DFT results

Ni7GeAs2 in I4/mmm by GGA-PBEsol => reflectance at 589 nm 63.31 %, optical constant n at 589 nm 2.111, extinction coefficient k at 589 nm 3.652, optical constant n at 193 nm 1.620, extinction coefficient k at 193 nm 1.800